{"formula": "TaPd2", "sg": "Immm, no. 71", "case": "(001)-oriented single crystal, current direction [100], completely diffuse boundary scattering at the surfaces", "xc": "r²SCAN + a Boltzmann size-effect model", "remark": "not checked against measurements; its bulk resistivity comes from a calculation that missed its lab check", "electrical resistivity as a 5 nm thin film at 295 K [uOhm cm]": 16.7, "electrical resistivity as a 10 nm thin film at 295 K [uOhm cm]": 14.9, "electrical resistivity as a 20 nm thin film at 295 K [uOhm cm]": 13.9}
{"formula": "breithauptite (nickel monoantimonide)", "sg": "P63/mmc, no. 194", "case": "monocrystalline, zero surface specularity, mean over crystallographic orientations", "xc": "r²SCAN + a Boltzmann size-effect model", "remark": "not checked against measurements; its bulk resistivity comes from a calculation that missed its lab check", "electrical resistivity as a 5 nm thin film at 295 K [uOhm cm]": 17.9, "electrical resistivity as a 10 nm thin film at 295 K [uOhm cm]": 13.2, "electrical resistivity as a 20 nm thin film at 295 K [uOhm cm]": 10.7, "electrical resistivity as a 50 nm thin film at 295 K [uOhm cm]": 9.18}
{"formula": "CrB-type yttrium monosilicide", "case": "J ⟂ [001] within the (010) surface plane, single crystal, Fuchs-Sondheimer-type diffuse surfaces with p = 0", "xc": "r²SCAN + a Boltzmann size-effect model", "remark": "not checked against measurements; its bulk resistivity comes from a calculation that missed its lab check", "electrical resistivity as a 5 nm thin film at 295 K [uOhm cm]": 123, "electrical resistivity as a 10 nm thin film at 295 K [uOhm cm]": 100, "electrical resistivity as a 20 nm thin film at 295 K [uOhm cm]": 87.5}
{"formula": "CsCl-type ScAl", "case": "J ⟂ [100] within the (001) surface plane, single crystal, Fuchs-Sondheimer-type diffuse surfaces with p = 0", "xc": "r²SCAN + a Boltzmann size-effect model", "remark": "not checked against measurements; its bulk resistivity comes from a calculation that missed its lab check", "electrical resistivity as a 5 nm thin film at 295 K [uOhm cm]": 30.7, "electrical resistivity as a 10 nm thin film at 295 K [uOhm cm]": 23.0, "electrical resistivity as a 20 nm thin film at 295 K [uOhm cm]": 18.7}
{"formula": "MgAg2Zn", "sg": "Fm-3m", "case": "(111) top surface, current along [10-1], single crystal with fully diffuse surfaces", "xc": "r²SCAN + a Boltzmann size-effect model", "remark": "not checked against measurements; its bulk resistivity comes from a calculation that missed its lab check", "electrical resistivity as a 5 nm thin film at 295 K [uOhm cm]": 13.9, "electrical resistivity as a 10 nm thin film at 295 K [uOhm cm]": 9.46, "electrical resistivity as a 20 nm thin film at 295 K [uOhm cm]": 7.02}
{"formula": "CrB-type calcium monosilicide", "case": "(111)-oriented single crystal, current direction [1-10], completely diffuse boundary scattering at the surfaces", "xc": "r²SCAN + a Boltzmann size-effect model", "remark": "not checked against measurements; its bulk resistivity comes from a calculation that missed its lab check", "electrical resistivity as a 5 nm thin film at 295 K [uOhm cm]": 121, "electrical resistivity as a 10 nm thin film at 295 K [uOhm cm]": 92.1, "electrical resistivity as a 20 nm thin film at 295 K [uOhm cm]": 76.3}
{"formula": "Li2AuIn", "sg": "F-43m", "case": "(110) top surface, current along [1-10], single crystal with fully diffuse surfaces", "xc": "r²SCAN + a Boltzmann size-effect model", "remark": "not checked against measurements; its bulk resistivity comes from a calculation that missed its lab check", "electrical resistivity as a 5 nm thin film at 295 K [uOhm cm]": 16.4, "electrical resistivity as a 10 nm thin film at 295 K [uOhm cm]": 12.8, "electrical resistivity as a 20 nm thin film at 295 K [uOhm cm]": 10.8}
{"formula": "beta-brass (CuZn)", "sg": "Pm-3m", "case": "averaged over orientations, single crystal with fully diffuse surfaces", "xc": "PBEsol + a Boltzmann size-effect model", "remark": "not checked against measurements; its bulk resistivity comes from a calculation that missed its lab check", "electrical resistivity as a 5 nm thin film at 295 K [uOhm cm]": 10.6, "electrical resistivity as a 10 nm thin film at 295 K [uOhm cm]": 7.54, "electrical resistivity as a 20 nm thin film at 295 K [uOhm cm]": 5.84, "electrical resistivity as a 50 nm thin film at 295 K [uOhm cm]": 4.79}
{"formula": "Cu3Sn", "sg": "P63/mmc", "case": "averaged over orientations, single crystal with fully diffuse surfaces", "xc": "PBEsol + a Boltzmann size-effect model", "remark": "not checked against measurements; its bulk resistivity comes from a calculation that missed its lab check", "electrical resistivity as a 5 nm thin film at 295 K [uOhm cm]": 15.9, "electrical resistivity as a 10 nm thin film at 295 K [uOhm cm]": 11.6, "electrical resistivity as a 20 nm thin film at 295 K [uOhm cm]": 9.24, "electrical resistivity as a 50 nm thin film at 295 K [uOhm cm]": 7.78}
{"formula": "YNi2Ge2", "sg": "I4/mmm", "case": "(001) top surface, current along [100], single crystal with fully diffuse surfaces", "xc": "r²SCAN + a Boltzmann size-effect model", "remark": "not checked against measurements; its bulk resistivity comes from a calculation that missed its lab check", "electrical resistivity as a 5 nm thin film at 295 K [uOhm cm]": 43.5, "electrical resistivity as a 10 nm thin film at 295 K [uOhm cm]": 36.8, "electrical resistivity as a 20 nm thin film at 295 K [uOhm cm]": 32.9}
{"formula": "hcp Zn", "sg": "P63/mmc", "case": "(10-10) top surface, current in that plane and perpendicular to [-12-10], single crystal with fully diffuse surfaces", "xc": "r²SCAN + a Boltzmann size-effect model", "electrical resistivity as a 5 nm thin film at 295 K [uOhm cm]": 13.3, "electrical resistivity as a 10 nm thin film at 295 K [uOhm cm]": 10.7, "electrical resistivity as a 20 nm thin film at 295 K [uOhm cm]": 9.18}
{"formula": "W2CoB2", "sg": "Immm", "case": "averaged over orientations, single crystal with fully diffuse surfaces", "xc": "RPBE + a Boltzmann size-effect model", "remark": "not checked against measurements; its bulk resistivity comes from a calculation that missed its lab check", "electrical resistivity as a 5 nm thin film at 295 K [uOhm cm]": 31.6, "electrical resistivity as a 10 nm thin film at 295 K [uOhm cm]": 25.7, "electrical resistivity as a 20 nm thin film at 295 K [uOhm cm]": 22.7, "electrical resistivity as a 50 nm thin film at 295 K [uOhm cm]": 21.1}
{"formula": "LuPdAl", "sg": "P-62m, no. 189", "case": "J ⟂ [0001] within the (10-10) surface plane, single crystal, Fuchs-Sondheimer-type diffuse surfaces with p = 0", "xc": "PBEsol + a Boltzmann size-effect model", "remark": "not checked against measurements; its bulk resistivity comes from a calculation that missed its lab check; the lattice has imaginary phonons at 295 K in one or more functionals", "electrical resistivity as a 5 nm thin film at 295 K [uOhm cm]": 56.2, "electrical resistivity as a 10 nm thin film at 295 K [uOhm cm]": 47.5, "electrical resistivity as a 20 nm thin film at 295 K [uOhm cm]": 43.0}
{"formula": "Rh2Si", "sg": "Pnma, no. 62", "case": "J ⟂ [010] within the (101) surface plane, single crystal, Fuchs-Sondheimer-type diffuse surfaces with p = 0", "xc": "r²SCAN + a Boltzmann size-effect model", "remark": "not checked against measurements; its bulk resistivity comes from a calculation that missed its lab check", "electrical resistivity as a 5 nm thin film at 295 K [uOhm cm]": 62.5, "electrical resistivity as a 10 nm thin film at 295 K [uOhm cm]": 55.3, "electrical resistivity as a 20 nm thin film at 295 K [uOhm cm]": 51.8}
{"formula": "alpha-TiCr2", "case": "J ⟂ [1-10] within the (110) surface plane, single crystal, Fuchs-Sondheimer-type diffuse surfaces with p = 0", "xc": "r²SCAN + a Boltzmann size-effect model", "remark": "not checked against measurements; its bulk resistivity comes from a calculation that missed its lab check", "electrical resistivity as a 5 nm thin film at 295 K [uOhm cm]": 27.6, "electrical resistivity as a 10 nm thin film at 295 K [uOhm cm]": 21.1, "electrical resistivity as a 20 nm thin film at 295 K [uOhm cm]": 17.5}
{"formula": "L10 PdZn", "case": "monocrystalline, zero surface specularity, mean over crystallographic orientations", "xc": "r²SCAN + SOC + a Boltzmann size-effect model", "remark": "not checked against measurements; its bulk resistivity comes from a calculation that missed its lab check", "electrical resistivity as a 5 nm thin film at 295 K [uOhm cm]": 15.4, "electrical resistivity as a 10 nm thin film at 295 K [uOhm cm]": 10.2, "electrical resistivity as a 20 nm thin film at 295 K [uOhm cm]": 7.25, "electrical resistivity as a 50 nm thin film at 295 K [uOhm cm]": 5.36}
{"formula": "YNi4Si", "sg": "Cmmm, no. 65", "case": "averaged over crystallographic orientations, no grain boundaries, Fuchs-Sondheimer p = 0, b > a", "xc": "RPBE + a Boltzmann size-effect model", "remark": "not checked against measurements; its bulk resistivity comes from a calculation that missed its lab check", "electrical resistivity as a 5 nm thin film at 295 K [uOhm cm]": 29.0, "electrical resistivity as a 10 nm thin film at 295 K [uOhm cm]": 23.0, "electrical resistivity as a 20 nm thin film at 295 K [uOhm cm]": 19.8, "electrical resistivity as a 50 nm thin film at 295 K [uOhm cm]": 18.0}
{"formula": "elemental gallium (Ga)", "sg": "Cmcm, no. 63", "case": "(101)-oriented single crystal, current direction [10-1], completely diffuse boundary scattering at the surfaces", "xc": "r²SCAN + a Boltzmann size-effect model", "remark": "the lattice has imaginary phonons at 295 K in one or more functionals", "electrical resistivity as a 5 nm thin film at 295 K [uOhm cm]": 17.5, "electrical resistivity as a 10 nm thin film at 295 K [uOhm cm]": 13.4, "electrical resistivity as a 20 nm thin film at 295 K [uOhm cm]": 11.3}
{"formula": "LiRuIn2", "sg": "Fm-3m, no. 225", "case": "J ⟂ [1-10] within the (110) surface plane, single crystal, Fuchs-Sondheimer-type diffuse surfaces with p = 0", "xc": "r²SCAN + a Boltzmann size-effect model", "remark": "not checked against measurements; its bulk resistivity comes from a calculation that missed its lab check", "electrical resistivity as a 5 nm thin film at 295 K [uOhm cm]": 21.6, "electrical resistivity as a 10 nm thin film at 295 K [uOhm cm]": 16.5, "electrical resistivity as a 20 nm thin film at 295 K [uOhm cm]": 13.8}
{"formula": "NbRh3", "sg": "P63/mmc, no. 194", "case": "monocrystalline, zero surface specularity, mean over crystallographic orientations", "xc": "r²SCAN + SOC + a Boltzmann size-effect model", "remark": "not checked against measurements; its bulk resistivity comes from a calculation that missed its lab check", "electrical resistivity as a 5 nm thin film at 295 K [uOhm cm]": 21.1, "electrical resistivity as a 10 nm thin film at 295 K [uOhm cm]": 16.3, "electrical resistivity as a 20 nm thin film at 295 K [uOhm cm]": 13.7, "electrical resistivity as a 50 nm thin film at 295 K [uOhm cm]": 12.2}
{"formula": "half-Heusler MgPtSb", "case": "monocrystalline, zero surface specularity, mean over crystallographic orientations", "xc": "r²SCAN + a Boltzmann size-effect model", "remark": "not checked against measurements; its bulk resistivity comes from a calculation that missed its lab check", "electrical resistivity as a 5 nm thin film at 295 K [uOhm cm]": 22.5, "electrical resistivity as a 10 nm thin film at 295 K [uOhm cm]": 17.1, "electrical resistivity as a 20 nm thin film at 295 K [uOhm cm]": 14.3, "electrical resistivity as a 50 nm thin film at 295 K [uOhm cm]": 12.6}
{"formula": "Pd5ZnP", "sg": "P4/mmm", "case": "averaged over orientations, single crystal with fully diffuse surfaces", "xc": "RPBE + a Boltzmann size-effect model", "remark": "not checked against measurements; its bulk resistivity comes from a calculation that missed its lab check", "electrical resistivity as a 5 nm thin film at 295 K [uOhm cm]": 29.9, "electrical resistivity as a 10 nm thin film at 295 K [uOhm cm]": 22.2, "electrical resistivity as a 20 nm thin film at 295 K [uOhm cm]": 18.0, "electrical resistivity as a 50 nm thin film at 295 K [uOhm cm]": 15.4}
{"formula": "calcium nickel nitride (CaNiN)", "sg": "P42/mmc, no. 131", "case": "(110)-oriented single crystal, current direction [1-10], completely diffuse boundary scattering at the surfaces", "xc": "r²SCAN + a Boltzmann size-effect model", "remark": "not checked against measurements; its bulk resistivity comes from a calculation that missed its lab check", "electrical resistivity as a 5 nm thin film at 295 K [uOhm cm]": 22.4, "electrical resistivity as a 10 nm thin film at 295 K [uOhm cm]": 12.8, "electrical resistivity as a 20 nm thin film at 295 K [uOhm cm]": 7.67}
{"formula": "B20 cobalt monosilicide", "case": "monocrystalline, zero surface specularity, mean over crystallographic orientations", "xc": "PBEsol + a Boltzmann size-effect model", "remark": "not checked against measurements; its bulk resistivity comes from a calculation that missed its lab check; leaves out conduction by topological surface states", "electrical resistivity as a 5 nm thin film at 295 K [uOhm cm]": 182, "electrical resistivity as a 10 nm thin film at 295 K [uOhm cm]": 131, "electrical resistivity as a 20 nm thin film at 295 K [uOhm cm]": 101, "electrical resistivity as a 50 nm thin film at 295 K [uOhm cm]": 80.0}
{"formula": "MgPd5P", "sg": "P4/mmm, no. 123", "case": "monocrystalline, zero surface specularity, mean over crystallographic orientations", "xc": "r²SCAN + a Boltzmann size-effect model", "remark": "not checked against measurements; its bulk resistivity comes from a calculation that missed its lab check", "electrical resistivity as a 5 nm thin film at 295 K [uOhm cm]": 30.0, "electrical resistivity as a 10 nm thin film at 295 K [uOhm cm]": 21.1, "electrical resistivity as a 20 nm thin film at 295 K [uOhm cm]": 16.2, "electrical resistivity as a 50 nm thin film at 295 K [uOhm cm]": 13.1}
{"formula": "Ta2Si", "sg": "I4/mcm", "case": "averaged over orientations, single crystal with fully diffuse surfaces", "xc": "r²SCAN + SOC + a Boltzmann size-effect model", "remark": "not checked against measurements; its bulk resistivity comes from a calculation that missed its lab check", "electrical resistivity as a 5 nm thin film at 295 K [uOhm cm]": 63.9, "electrical resistivity as a 10 nm thin film at 295 K [uOhm cm]": 51.8, "electrical resistivity as a 20 nm thin film at 295 K [uOhm cm]": 45.6, "electrical resistivity as a 50 nm thin film at 295 K [uOhm cm]": 42.0}
{"formula": "Al3Ni", "sg": "Pnma, no. 62", "case": "monocrystalline, zero surface specularity, mean over crystallographic orientations", "xc": "RPBE + a Boltzmann size-effect model", "remark": "not checked against measurements; its bulk resistivity comes from a calculation that missed its lab check", "electrical resistivity as a 5 nm thin film at 295 K [uOhm cm]": 29.4, "electrical resistivity as a 10 nm thin film at 295 K [uOhm cm]": 21.9, "electrical resistivity as a 20 nm thin film at 295 K [uOhm cm]": 17.9, "electrical resistivity as a 50 nm thin film at 295 K [uOhm cm]": 15.4}
{"formula": "fluorite-type platinum dialuminide", "case": "J ⟂ [110] within the (001) surface plane, single crystal, Fuchs-Sondheimer-type diffuse surfaces with p = 0", "xc": "r²SCAN + a Boltzmann size-effect model", "remark": "not checked against measurements; its bulk resistivity comes from a calculation that missed its lab check", "electrical resistivity as a 5 nm thin film at 295 K [uOhm cm]": 15.6, "electrical resistivity as a 10 nm thin film at 295 K [uOhm cm]": 11.5, "electrical resistivity as a 20 nm thin film at 295 K [uOhm cm]": 9.16}
{"formula": "B20 PdAl", "case": "(001)-oriented single crystal, current direction [100], completely diffuse boundary scattering at the surfaces", "xc": "r²SCAN + a Boltzmann size-effect model", "remark": "not checked against measurements; its bulk resistivity comes from a calculation that missed its lab check; leaves out conduction by topological surface states", "electrical resistivity as a 5 nm thin film at 295 K [uOhm cm]": 32.6, "electrical resistivity as a 10 nm thin film at 295 K [uOhm cm]": 23.8, "electrical resistivity as a 20 nm thin film at 295 K [uOhm cm]": 18.6}
{"formula": "ScCu2Si2", "sg": "I4/mmm, no. 139", "case": "J ⟂ [1-10] within the (111) surface plane, single crystal, Fuchs-Sondheimer-type diffuse surfaces with p = 0", "xc": "r²SCAN + a Boltzmann size-effect model", "remark": "not checked against measurements; its bulk resistivity comes from a calculation that missed its lab check", "electrical resistivity as a 5 nm thin film at 295 K [uOhm cm]": 26.5, "electrical resistivity as a 10 nm thin film at 295 K [uOhm cm]": 19.1, "electrical resistivity as a 20 nm thin film at 295 K [uOhm cm]": 14.9}
{"formula": "L12 ScGa3", "sg": "Pm-3m, no. 221", "case": "monocrystalline, zero surface specularity, mean over crystallographic orientations", "xc": "PBEsol + a Boltzmann size-effect model", "remark": "not checked against measurements; its bulk resistivity comes from a calculation that missed its lab check", "electrical resistivity as a 5 nm thin film at 295 K [uOhm cm]": 20.8, "electrical resistivity as a 10 nm thin film at 295 K [uOhm cm]": 16.4, "electrical resistivity as a 20 nm thin film at 295 K [uOhm cm]": 14.0, "electrical resistivity as a 50 nm thin film at 295 K [uOhm cm]": 12.7}
{"formula": "beta-MgPd3", "case": "monocrystalline, zero surface specularity, mean over crystallographic orientations", "xc": "PBEsol + a Boltzmann size-effect model", "remark": "not checked against measurements; its bulk resistivity comes from a calculation that missed its lab check", "electrical resistivity as a 5 nm thin film at 295 K [uOhm cm]": 17.8, "electrical resistivity as a 10 nm thin film at 295 K [uOhm cm]": 13.7, "electrical resistivity as a 20 nm thin film at 295 K [uOhm cm]": 11.4, "electrical resistivity as a 50 nm thin film at 295 K [uOhm cm]": 9.90}